{"compound": "CaIrO3-type magnesium metagermanate", "system": "substitutional In on the Ge site, doped with 25% indium", "method": "DFT (r2SCAN)", "net μ_spin per cell [Bohr magnetons]": 1, "maximum site-projected spin moment [Bohr magnetons]": 0.214}
{"compound": "Al7Cd2GeAs8S2", "space_group": "Cm", "system": "two widely spaced dopants", "method": "DFT (r2SCAN)", "remark": "doubtful", "net μ_spin per cell [Bohr magnetons]": 0.222, "maximum site-projected spin moment [Bohr magnetons]": 0.085}
{"compound": "TlSnCl3", "space_group": "R-3", "system": "neutral Tl-on-Sn antisite, 30-atom cell", "method": "DFT (r2SCAN)", "net μ_spin per cell [Bohr magnetons]": 1, "maximum site-projected spin moment [Bohr magnetons]": 0.291}
{"compound": "NaAgV2O4F4", "space_group": "P2/c", "system": "Zn substituting for Ag, 1 in 4", "method": "r2SCAN+rVV10", "net μ_spin per cell [Bohr magnetons]": 1, "maximum site-projected spin moment [Bohr magnetons]": 0.369}
{"compound": "Zn3CdS3Se", "space_group": "Pmm2", "system": "neutral missing Zn atom (site 3 of 3), 32-atom supercell", "method": "DFT (r2SCAN)", "remark": "doubtful: the moment doesn't fit the electron count, so bands are partly filled on this k-mesh", "net μ_spin per cell [Bohr magnetons]": 1.737, "maximum site-projected spin moment [Bohr magnetons]": 0.212}
{"compound": "Cu11Sb3", "space_group": "Pm", "system": "Co substituting for Cu (site 6 of 6), 1 in 22", "method": "r2SCAN+rVV10", "remark": "doubtful", "net μ_spin per cell [Bohr magnetons]": 1.89}
{"compound": "V2BaF6", "space_group": "P-31m", "system": "neutral missing F atom, 27-atom supercell", "method": "DFT (r2SCAN)", "remark": "not the ground state", "net μ_spin per cell [Bohr magnetons]": 19, "maximum site-projected spin moment [Bohr magnetons]": 2.487}
{"compound": "Te4O9", "space_group": "R-3", "system": "substitutional Nb on the Te site (6-fold site), 1-in-8 replacement", "method": "r2SCAN+rVV10", "remark": "doubtful", "net μ_spin per cell [Bohr magnetons]": 0.407, "maximum site-projected spin moment [Bohr magnetons]": 0.027}
{"compound": "Zn5Mg3S5Te3", "space_group": "P3m1", "system": "substitutional Ga on the Zn site (site 5 of 5), 1-in-15 replacement", "method": "r2SCAN+D4", "remark": "doubtful: the moment doesn't fit the electron count, so bands are partly filled on this k-mesh", "net μ_spin per cell [Bohr magnetons]": 0.875, "maximum site-projected spin moment [Bohr magnetons]": 0.207}
{"compound": "Cd4Hg2Se3Te3", "space_group": "P3m1", "system": "Ag substituting for Hg (next to 1 Se and 3 Te), 1 in 6", "method": "DFT (r2SCAN)", "remark": "doubtful: the moment doesn't fit the electron count, so bands are partly filled on this k-mesh", "net μ_spin per cell [Bohr magnetons]": 0.556, "maximum site-projected spin moment [Bohr magnetons]": 0.074}
{"compound": "GaIn3As4", "space_group": "Cm", "system": "substitutional Pb on the Ga site (site 1 of 2), 1-in-6 replacement", "method": "hybrid DFT (HSE06)", "remark": "doubtful", "net μ_spin per cell [Bohr magnetons]": 0.496, "maximum site-projected spin moment [Bohr magnetons]": 0.031}
{"compound": "Sc6GaN7", "space_group": "I4/mmm", "system": "C substituting for N (site 1 of 4), 14.3% C", "method": "r2SCAN+rVV10", "remark": "doubtful", "net μ_spin per cell [Bohr magnetons]": 0.115, "maximum site-projected spin moment [Bohr magnetons]": 0.079}
{"compound": "Al8NP7", "space_group": "P-4m2", "system": "neutral missing N atom, 64-atom supercell", "method": "hybrid DFT (HSE06)", "remark": "doubtful", "net μ_spin per cell [Bohr magnetons]": 0.250, "maximum site-projected spin moment [Bohr magnetons]": 0.008}
{"compound": "stannite copper cadmium tin sulfide", "system": "substitutional Cr on the Cd site, 1-in-4 replacement", "method": "PBEsol+SOC", "net μ_spin per cell [Bohr magnetons]": 3.927, "maximum site-projected spin moment [Bohr magnetons]": 3.463, "magnitude of the largest atomic orbital magnetic moment [Bohr magnetons]": 0.060}
{"compound": "Mn3B2O6", "space_group": "Pnnm", "system": "substitutional Se on the O site (site 1 of 2), 1-in-24 replacement", "method": "r2SCAN+rVV10", "remark": "not the ground state", "net μ_spin per cell [Bohr magnetons]": 60, "maximum site-projected spin moment [Bohr magnetons]": 4.419}
{"compound": "SnNiCu2O4", "space_group": "P2/m", "system": "substitutional Co on the Cu site (site 2 of 2), doped with 6.25% cobalt", "method": "DFT (r2SCAN)", "net μ_spin per cell [Bohr magnetons]": 18, "maximum site-projected spin moment [Bohr magnetons]": 1.912}
{"compound": "ZnPVO5", "space_group": "C2/c", "system": "neutral Zn vacancy, 32-atom cell", "method": "r2SCAN+D3(BJ)", "net μ_spin per cell [Bohr magnetons]": 6, "maximum site-projected spin moment [Bohr magnetons]": 1.267}
{"compound": "FeLaBa2O6", "space_group": "Fm-3m", "system": "substitutional K on the Ba site, 1-in-8 replacement", "method": "DFT (r2SCAN)", "remark": "not the ground state", "net μ_spin per cell [Bohr magnetons]": 13, "maximum site-projected spin moment [Bohr magnetons]": 2.524}
{"compound": "Tl4Br3At", "space_group": "Cmmm", "system": "substitutional Zn on the Tl site (next to 2 At and 4 Br), 1-in-16 replacement", "method": "DFT-PBEsol", "remark": "doubtful: the moment doesn't fit the electron count, so bands are partly filled on this k-mesh", "net μ_spin per cell [Bohr magnetons]": 0.553, "maximum site-projected spin moment [Bohr magnetons]": 0.200}
{"compound": "VPbAsO6", "space_group": "P312", "system": "neutral missing O atom, 27-atom supercell", "method": "DFT (r2SCAN)", "net μ_spin per cell [Bohr magnetons]": 2, "maximum site-projected spin moment [Bohr magnetons]": 0.793}
{"compound": "V2TiSe6", "system": "neutral missing Se atom (next to 2 Ti and 1 V) in a sheet, 27-atom supercell", "method": "HISS", "net μ_spin per cell [Bohr magnetons]": 8.492, "maximum site-projected spin moment [Bohr magnetons]": 1.822}
{"compound": "MoTaSe3Te", "system": "substitutional Cr on the Mo site (next to 3 Se and 3 Te) in a sheet, 1-in-6 replacement", "method": "DFT-PBEsol", "remark": "doubtful", "net μ_spin per cell [Bohr magnetons]": 0.171, "maximum site-projected spin moment [Bohr magnetons]": 0.551}
{"compound": "FeLa2LiO6", "space_group": "R-3", "system": "substitutional Ta on the La site, 1-in-8 replacement", "method": "DFT (r2SCAN)", "remark": "not the ground state", "net μ_spin per cell [Bohr magnetons]": 10, "maximum site-projected spin moment [Bohr magnetons]": 2.133}
{"compound": "Mn2InBiO6", "space_group": "R3", "system": "substitutional Sn on the Bi site, 1-in-4 replacement", "method": "r2SCAN-L", "net μ_spin per cell [Bohr magnetons]": 33, "maximum site-projected spin moment [Bohr magnetons]": 4.194}